Calculated properties

With ωB97X-D3(BJ), we obtain for the post-reaction complex of the ligand exchange NbI$_{5}$ + AlH$_{3}$ → NbHI$_{4}$ + AlH$_{2}$I in the gas phase (singlet state) a Nb-I distance (bond that the reaction breaks) of 4.59 Å, a Nb-I Mayer bond order (bond that the reaction breaks) of 0.00, a Al-H distance (bond that the reaction breaks) of 2.52 Å, a Al-H Mayer bond order (bond that the reaction breaks) of 0.03, a Nb-H distance (bond that the reaction forms) of 1.71 Å and a Nb-H Mayer bond order (bond that the reaction forms) of 0.88.

With ωB97X-D3(BJ), we obtain for the reactant complex (RC) for the insertion reaction NbI$_{5}$ + SiH$_{2}$ → Nb(SiH$_{2}$I)I$_{4}$ in the gas phase (singlet state) a Nb-I distance (bond that the reaction breaks) of 2.83 Å, a Nb-I Mayer bond order (bond that the reaction breaks) of 0.74, a Nb-Si distance (bond that the reaction forms) of 3.23 Å, a Nb-Si Mayer bond order (bond that the reaction forms) of 0.31, a Si-I distance (bond that the reaction forms) of 2.59 Å and a Si-I Mayer bond order (bond that the reaction forms) of 0.77.

Calculations on the insertion NbI$_{5}$(g) + SiH$_{2}$(g) → Nb(SiH$_{2}$I)I$_{4}$(g) with ωB97X-D3(BJ) yield a Nb-I distance (reacting bond in the first reactant) of 2.60 Å, a Nb-I Mayer bond order (reacting bond in the first reactant) of 1.27 and a Hirshfeld charge on the Nb in the first reactant of 0.46 e.

Calculations on the saddle point for the gas-phase NbI$_{5}$ + AlH(CH$_{3}$)$_{2}$ → NbHI$_{4}$ + Al(CH$_{3}$)$_{2}$I ligand-exchange reaction (singlet pathway, elementary step 2 of 2) with ωB97X-D3(BJ) yield a Nb-I distance (bond that the reaction breaks) of 2.94 Å, a Nb-I Mayer bond order (bond that the reaction breaks) of 0.67, a Al-H distance (bond that the reaction breaks) of 1.88 Å, a Al-H Mayer bond order (bond that the reaction breaks) of 0.19, a Nb-H distance (bond that the reaction forms) of 1.74 Å and a Nb-H Mayer bond order (bond that the reaction forms) of 0.69.

With ωB97X-D3(BJ), we obtain for the gas-phase proton-transfer reaction NbI$_{5}$ + N$_{2}$H$_{4}$ → Nb(NH$_{2}$NH)I$_{4}$ + HI a Nb-I distance (reacting bond in the first reactant) of 2.60 Å, a Nb-I Mayer bond order (reacting bond in the first reactant) of 1.27, a Hirshfeld charge on the Nb in the first reactant of 0.46 e, a H-N distance (reacting bond in the second reactant) of 1.02 Å and a H-N Mayer bond order (reacting bond in the second reactant) of 0.99.

With ωB97X-D3(BJ), we obtain for the gas-phase proton-transfer reaction NbI$_{5}$ + HCl → NbClI$_{4}$ + HI a Nb-I distance (reacting bond in the first reactant) of 2.60 Å, a Nb-I Mayer bond order (reacting bond in the first reactant) of 1.27, a Hirshfeld charge on the Nb in the first reactant of 0.46 e, a H-Cl distance (reacting bond in the second reactant) of 1.28 Å and a H-Cl Mayer bond order (reacting bond in the second reactant) of 0.99.

Calculations on the activated complex of the gas-phase reaction in which SiH$_{4}$ silylates NbI$_{5}$ to yield Nb(SiH$_{3}$)I$_{4}$ and HI (reaction path with spin multiplicity 1) with ωB97X-D3(BJ) yield a Nb-I distance (breaking bond) of 3.55 Å, a Nb-I Mayer bond order (breaking bond) of 0.29, a H-Si distance (breaking bond) of 2.07 Å, a H-Si Mayer bond order (breaking bond) of 0.07, a Nb-Si distance (forming bond) of 2.64 Å and a Nb-Si Mayer bond order (forming bond) of 0.89.

Calculations on gaseous NbI2 (name: niobium diiodide) with ωB97X-D3(BJ) yield a Nb-I distance (center to ligand) of 2.621 Å and a I-Nb-I angle of 167 degrees.